binary-encounter-Bethe (BEB) theory on Hartree-Fock orbitals with an ωB97M-V threshold predicts that gaseous Si(vinyl)Cl3 (name: trichloro(vinyl)silane) (remark: not checked against measurements) has a total electron-impact ionization cross section at 100 eV of 15.3 Å², a total electron-impact ionization cross section at 200 eV of 11.9 Å², a total electron-impact ionization cross section at 500 eV of 6.87 Å² and a total electron-impact ionization cross section at 1000 eV of 4.13 Å².

r2SCAN-D4//ωB97X-D3(BJ) predicts that the addition OsO4(g) + HCl(g) → OsO3(OH)Cl(g) (remark: not checked against measurements) has a reaction enthalpy at 298 K of 48.6 kJ/mol.

DFT (r2SCAN) predicts that O vacancy (V_O) in an MIM stack of amorphous SiO2 with TaN(001) electrodes, 4.0 more O atoms/nm² (2.0 Å from the outermost electrode layer at interface 2, site with 1 Si + 1 Ta nearest neighbours, areal density 8.0×10¹³ cm⁻²) (remark: one site in one model; only its sign was checked against measurements) has a shift of the electron barrier (positive if the effective work function rises) of 0.12 eV.

transition-state theory on rev-vdW-DF2//r2SCAN+rVV10 predicts that the reaction H2 → H* + H* on TiN(111) with θ(O) = 1 at the next N sites and θ(H) = 1/3 on top of the O (supercell area 0.93 nm², p_gas = 10 Pa) (remark: r2SCAN+rVV10 missed its lab check on barriers; the product can fall back, so it assumes a further step that takes 1 s; with estimated vibrations) has a log10 of the net rate per site in s⁻¹, ignoring competing reactions (150 °C) of -28.4, a log10 of the net rate per site in s⁻¹, ignoring competing reactions (250 °C) of -22.4, a log10 of the net rate per site in s⁻¹, ignoring competing reactions (350 °C) of -20.0 and a log10 of the net rate per site in s⁻¹, ignoring competing reactions (450 °C) of -18.7.

hybrid DFT (HSE06) predicts that substitutional Te on the O site in low quartz (silica) (ground-state configuration in each charge state) (remark: not checked against measurements) has a relaxation volume (charge +1, Fermi level at the valence band top) of 34.7 Å³ and a relaxation volume (charge +1, Fermi level at the conduction band bottom) of 51.5 Å³.

rev-vdW-DF2 gives H2S/H(1 ML, fcc)/Ru(0001) (0.99 intact molecules per nm²) (remark: not checked against measurements) an adsorption energy (negative if bound) of -0.18 eV.

DFT-LDA gives m-phase HfO2 (P21/c) with a silicon content of 6.25% of all cations (+3% biaxial strain relative to the polar phase's (111) plane, lowest-energy orientation for this phase, one Hf30Si2O64 SQS cell) (remark: not checked against measurements) a shortest edge of the pseudocubic cell of 4.906 Å, a middle edge of the pseudocubic cell of 5.102 Å and a longest edge of the pseudocubic cell of 5.219 Å.

LAK on r2SCAN geometries gives an O atom (neighbours Zn at 1.95 Å (which has 4 O), Zn at 1.98 Å (4 O), Zn at 1.99 Å (3 O), Zn at 2.00 Å (4 O); 2.34 Å from the defect) at an O vacancy (charge 0; the missing O was bonded to 1 In and 3 Zn; nearest metals In at 1.5 Å, Zn at 1.8 Å, Zn at 1.9 Å, Zn at 2.6 Å and Zn at 3.0 Å) in amorphous In-Ga-Zn oxide (In:Ga:Zn = 5:1:6) (remark: such values missed their lab check; a learned potential made the glass) a quadrupole coupling C_Q of ¹⁷O of -3.30 MHz and a field-gradient asymmetry η of 0.63.

r2SCAN+rVV10 predicts that the reaction Si-O + H2 → Si-H + H-O of one molecule with one Si-O bond in borophosphosilicate glass (Si28B6P4O75, B:P:Si = 3:2:14) (precursor state, intact molecule beside a representative 1.62 Å bond in a 143° Si–O–Si bridge, target Si bound to 4 O, departing O to 2 Si) (remark: the glass is a bond-switching model) has a Bader charge of the attacked Si of 3.27 e, a Bader charge of the leaving O of -1.63 e, a Bader charge of the molecule's attacking H of 0.01 e and a Bader charge of the transferred H of 0.00 e.

DFT (r2SCAN) predicts that an O atom (bonded to 4 In and 1 Zn; 3.00 Å from the defect) at an O vacancy (charge 0; the missing O was bonded to 2 In and 2 Zn; nearest metals In at 1.7 Å, Zn at 2.1 Å, In at 2.2 Å, Zn at 2.6 Å and Ga at 3.2 Å) in amorphous oxide with a metal composition of In:Ga:Zn = 3:1:1 (remark: not checked against measurements; a learned potential made the glass; with the core hole its sign may differ) has an initial-state O 1s binding-energy shift (relative to its element's mean in the defect-free film) of -0.39 eV and an initial-state O 1s binding-energy shift (relative to the same atom without the defect) of 0.15 eV.

LAK on r2SCAN geometries predicts that an O atom (bonded to 2 In and 2 Zn; 3.34 Å from the defect) at an O vacancy holding one H (charge +1; as H on metal; the missing O was bonded to 3 In and 1 Zn; nearest metals Zn at 1.9 Å, In at 2.1 Å, In at 2.5 Å, In at 2.6 Å and Zn at 3.5 Å) in amorphous oxide with a metal composition of In:Ga:Zn = 2:1:1 (remark: such values missed their lab check; a learned potential made the glass) has a quadrupole coupling C_Q of ¹⁷O of -2.18 MHz.

hybrid DFT (HSE06) predicts that Nb on Si's site in diamond cubic Si (space group Fd-3m) (with the pure elements as reservoirs) (remark: a hybrid suits this metal reservoir poorly; not checked against measurements) has a formation energy with Fermi level in mid gap of 3.23 eV, a most stable charge with Fermi level in mid gap of 0.00 e, a formation energy with Fermi level at valence band top (charge +1) of 2.89 eV, a formation energy with Fermi level at valence band top (charge 0) of 3.23 eV and a formation energy with Fermi level at valence band top (charge -1) of 3.91 eV.

r2SCAN ΔSCF on r2SCAN+rVV10 geometries predicts that a surface Ti atom (bonded to 8 Si, and to O of the adsorbate; 0.1 Å above the adsorbate-free surface's top heavy atom) beside intact adsorbed O2 on clean C54 TiSi2(001) surface (at a coverage of 0.64/nm²) (remark: its lab check passed, but had no case like this; the thin slab distorts; the surface is metastable, as it has a lower form; at best metastable, as a reacted form is lower) has a core-level Ti 2p3/2 binding-energy shift (relative to the substrate's own line) of 0.84 eV, an initial-state part of the Ti 2p3/2 shift (relative to the substrate's own line) of 1.10 eV and a final-state (screening) part of the Ti 2p3/2 shift (relative to the substrate's own line) of -0.26 eV.

r2SCAN+rVV10 gives zinc blende GaN doped with 8.33% Sc on the cation sites (stress-free, Ga44Sc4N48 SQS supercell, one configuration) (remark: not checked against measurements) an energy relative to the wurtzite phase of 22.4 meV per formula unit.

hybrid DFT (HSE06) gives the nitrogen-on-oxygen substitutional defect in InGaZnO4 (amorphous, 270 K/ps cooling) (O site, original bond lengths Ga–O 1.84 Å, Zn–O 1.98 and 2.15 Å, In–O 2.20 Å) (remark: a learned potential made the glass; not checked against measurements, and a related check on crystals missed; a single hole may be bound too weakly; one site in one model) an effective correlation energy U of 0.22 eV.

DFT (r2SCAN) predicts that a vacant O site neighboring interstitial H in HfSiO4 (hafnium silicate) (space group I4_1/amd, #141) (ground-state configuration in each charge state) (remark: the supercell may bias an open shell's anisotropy; not checked against measurements) has a slope of the formation energy with tensile biaxial strain in the (001) plane (charge -2, Fermi level at the valence band top) of 38 meV/%, a slope of the formation energy with tensile strain under uniaxial stress along [100] (charge -2, Fermi level at the valence band top, minimum over orientations) of -24 meV/% and a slope of the formation energy with tensile strain under uniaxial stress along [100] (charge -2, Fermi level at the valence band top, maximum over orientations) of 60 meV/%.

transition-state theory on rev-vdW-DF2//r2SCAN+rVV10 predicts that the reaction Si3H8(g) → Si2H5* + SiH3* (dissociative adsorption) at neighbouring atoms of two dimers in one row (bare Ge and bare Ge) on otherwise H-covered Si(001)-2×1 (2.36 nm² cell) (remark: r2SCAN+rVV10 missed its lab check on barriers) has a log10 of the rate of crossing the barrier in s⁻¹ (from the gas at 1 Torr, per free site, 400 °C) of 2.1, a log10 of the rate of crossing the barrier in s⁻¹ (from the gas at 1 Torr, per free site, 600 °C) of 1.7, a log10 of the rate of crossing the barrier in s⁻¹ (from the gas at 1 Torr, per free site, 800 °C) of 1.4, a log10 of the rate of crossing the barrier in s⁻¹ (from the gas at 1 Torr, per free site, 1000 °C) of 1.3, a log10 of the rate constant of crossing the barrier in s⁻¹ (from the adsorbed state, 400 °C) of 9.0 and a log10 of the rate constant of crossing the barrier in s⁻¹ (from the adsorbed state, 600 °C) of 9.5.

r2SCAN+rVV10 gives an anatase-type TiO2–GeO2 superlattice with (100) stacking (period: 1 + 1 cation planes, stress: zero, space group: P21/m) (remark: not checked against measurements) a share of O in the valence band edge of 0.97 and a share of Ti in the conduction band edge of 0.98.

ωB97M-V//r2SCAN+rVV10 predicts that the reaction O-[C4H12NSi]* + Hf(NMe2)4 → O-Hf(NMe2)3* + [C4H12NSi]NMe2 (Hf(NMe2)4 = tetrakis(dimethylamido)hafnium) at a full inhibitor layer of bis(dimethylamino)dimethylsilane (bound by SiMe2(NMe2)2 + H* → SiC4H12N* + C2H7N; 1.7 per nm²), less one molecule per cell, on amorphous HfO2 surface with an OH density of 6.7 nm⁻² (cell footprint 1.19 nm²) (remark: not checked against measurements; from a constrained structure, not a true saddle; one patch of a glass that a learned potential made) has a transition-state energy (relative to the separated reactants) of -0.39 eV and an activation barrier (from the adsorbed state) of 1.10 eV.

scalar-relativistic PBE0 predicts that a single gas-phase pair of neutral Si and Pd atoms (pair energy minus the sum of the isolated-atom energies, lowest state found) (remark: not checked against measurements) has an interaction energy (1.8 Å apart) of -1.677 eV and an interaction energy (2 Å apart) of -2.819 eV.

RPBE predicts that pseudomorphic Ru/Ni(111) (remark: the same calculation in r2SCAN+rVV10 missed its lab check on wetting; the program warned about an electronic state) has an energy per atom to add monolayer 1 from the unstrained bulk metal (negative if it wets) of 0.65 eV, an energy per atom to add monolayer 2 from the unstrained bulk metal of 0.47 eV, a change in surface energy from the first monolayer, against the bulk metal of 1.90 J/m², a binding energy per atom of the first monolayer against free atoms (positive if bound) of 5.33 eV and an energy per atom to bury the first monolayer under the substrate's top layer of -0.03 eV.

r2SCAN+rVV10 predicts that one Mg atom on free-standing monolayer 1T-PtSe2 with two Se vacancies, one in each face and as close as they can be (remark: this method missed its lab check) has a binding energy (at its deepest site, against the free atom, positive if bound) of 3.22 eV, an energy relative to the free atom (at the transition state for passing through) of -2.24 eV, an energy relative to bulk Mg (at its deepest site) of -1.41 eV, an energy relative to bulk Mg (at the transition state for passing through) of -0.43 eV, an energy relative to an adatom on the pristine sheet (at its deepest site) of -2.24 eV and an energy relative to an adatom on the pristine sheet (at the transition state for passing through) of -1.27 eV.

DFT (r2SCAN) gives the Σ53 (6-41)[11-2] symmetric tilt grain boundary in bcc Ta (remark: may depend on the cell's size) a shortest Ta-Ta distance of 2.59 Å.

r2SCAN+rVV10 gives a shorted capacitor of tetragonal (P4mm) BaTiO3 (001) between SrO-ended SrRuO3(001) electrodes (17 cation planes thick, ending in TiO2, at -1% biaxial strain, cubic perovskite SrRuO3 strained to fit the film, abrupt single-domain model, at the interface that the polarization points away from) (remark: not checked against measurements) an areal density of contacts from the film's Ti to the electrode's Sr of 26.0 per nm², a shortest length of contacts from the film's Ti to the electrode's Sr of 3.38 Å, a mean length of contacts from the film's Ti to the electrode's Sr of 3.38 Å, an areal density of contacts from the film's Ba to the electrode's Sr of 6.5 per nm², a shortest length of contacts from the film's Ba to the electrode's Sr of 3.93 Å and a mean length of contacts from the film's Ba to the electrode's Sr of 3.93 Å.